Calculated properties

Rb3NiF7 (P4/mbm)
functional: HSE06
calculated maximum gap around the Fermi energy: 3.054 eV
calculated HOMO-LUMO gap: 3.054 eV

TiVO₃ (R3̄, #148), substitutional Zr on the Ti site, site fraction 1/8
functional: N12
calculated maximum gap around the Fermi energy: 0.272 eV
calculated HOMO-LUMO gap: 0.272 eV